DFT-PBE predicts that monoclinic C1 Hf5 N5 Zr1 in Cm has an average DOS within approximately ±0.4 eV of the Fermi level of 0.284 states/eV per atom.
DFT-PBEsol gives orthorhombic B2 Mn2 Ti1 V1 in Fmm2 (under +4.5% shear between [010] and [100]) an avg. NN distance rNN of 2.172 angstrom, a minimum first-shell distance around V of 2.194 angstrom and a distance from V to its farthest first-shell neighbor of 2.841 angstrom.
DFT-HSE06 predicts that PbZnTe2 in P-4m2 has a calculated bandgap energy of 0.69 eV.
DFT-PBE gives rock-salt SrTe in Fm-3m (+2% uniaxial strain along [111]) a mean atomic volume of 38.3 Å3/atom.
DFT-PBEsol gives monoclinic Ca1 O6 Pb1 Ti1 Zr1 in Pm ((010) in-plane biaxial strain of +3%) a ΔE vs. the undeformed cell of 10.64 meV per atom and a direction-averaged in-plane stress σip (positive for tension) of 3.958 GPa.
PET-OMAD-S+D3(BJ) (machine-learned potential) gives orthorhombic Ga1 In2 N3 in Imm2 a mean atomic volume of 13.8 Å3/atom.
DFT (LDA) gives trigonal ordered ZnS₀.₈₇₅Se₀.₁₂₅ in P3m1 (+3% [0001] uniaxial strain) an a of 3.738 angstrom, a c-axis lattice parameter of 25.38 angstrom, a theoretical density of 4.467 g cm⁻³, an avg. NN distance rNN of 2.311 angstrom, a minimum first-shell distance around Se of 2.374 angstrom and a distance from Se to its farthest first-shell neighbor of 2.440 angstrom.
DFT-r2SCAN gives LiV2O2F3 in Cc a largest on-site spin moment of 1.970 μB.